Simulation summary

| formula | symmetry | case | theory | remark | result |
|---|---|---|---|---|---|
| CdSiAsP | I212121 | - | r2SCAN+D4 | - | ΔHf -0.24 eV per atom |
| Cu2GaTe3 | Imm2 | (130) surface | r2SCAN+rVV10 | - | WF 5.23 eV |
| BaCdHf7O16 | R3 | - | r2SCAN0 | - | ΔHf -3.58 eV per atom |
| Zr48CrSi15 | P1 | - | DFT-LDA | - | shear elastic modulus 55 GPa; tensile modulus 144 GPa |
| Li2BaBi2 | I4/mmm | - | HSEsol | - | calculated energy gap 0.00 eV |
| KZr2(AsO4)3 | R-3c | - | r2SCAN meta-GGA | - | depth of the hole polaron level 2.39 eV; stabilisation energy of the self-trapped hole relative to the delocalised hole 0.793 eV |
| Pd16B3 (001) surface | C2/c | - | r2SCAN meta-GGA | on the Pd8B side of (001), next to Pd | r2SCAN activation energy for dissociation of adsorbed H2O 0.93 eV; dissociative adsorption barrier of gas-phase H2O (r2SCAN) 0.37 eV; dissociative chemisorption energy of H2O with fragments on neighbouring sites at the r²SCAN level -0.26 eV; r2SCAN saddle-point energy for H2O dissociation 0.373 eV |
| Y2CdGe2 (110) surface | P4/mbm | - | r2SCAN meta-GGA | - | WF 3.71 eV |
| antiperovskite Mn3RhN | Pm-3m | (111) surface | r2SCAN meta-GGA | - | WF 4.83 eV |
| Cu2CdSiTe2S2 | C2 | - | HSE06 with spin-orbit coupling where it matters, at 300 K | - | valence-band DOS effective mass md* from HSE06 0.48 m0 |
| Sc2Tc | I4/mmm | - | r2SCAN meta-GGA | - | total magnetic moment per atom 0.00 μB per atom |
| Sb2AsSe2 | C2/m | neutral selenium vacancy (V(Se)) | r2SCAN meta-GGA | - | ΔM_tot per vacancy 0.00 μB |
| B2 VTc | - | - | r2SCAN meta-GGA | - | K0 273 GPa |
| Sr2Pt5Cu5 (001) surface | Pmmm | - | RPBE | - | Ead of O using RPBE 0.12 eV; CO adsorption energy using the revised PBE functional of Hammer, Hansen and Nørskov -1.31 eV; E_ads(O) − E_ads(CO) (RPBE) 1.43 eV |
| AgGaTeS (110) surface | Cc | - | r2SCAN+rVV10 | - | surface formation energy 0.46 J m-2 |
| CdSnTeO6 | P312 | - | HSE06 hybrid DFT | - | calculated energy gap 3.31 eV |